Task: estimate the DFT-PBEsol result for the point defect Si_N[0] (next to 2 Si) in GeN₈Si₄Sn [#82] (pure-element reservoirs, 28-atom supercell).
Answer: ΔEf 6.36 eV

Q: What does DFT-r2SCAN give for the point defect S_Se[0] (site 2 of 2) in S₄Se₃TeZn₈ [#25] (pure-element reservoirs, 32-atom supercell)?
A: The ΔEf is -0.27 eV.

Q: What does MACE-MPA-0 (machine-learned potential) give for the point defect Vac_Pt[0] (site 4 of 4) in GaMg₂Pt₉ [#123] (pure-element reservoirs, 24-atom supercell)?
A: The ΔEf is 1.15 eV.

Q: What does DFT-PBEsol give for a neutral Cu vacancy (site 3 of 5) in AgCu8Sn3 [C2] (48-atom cell, from the pure elements)?
A: The ΔEf is 0.29 eV.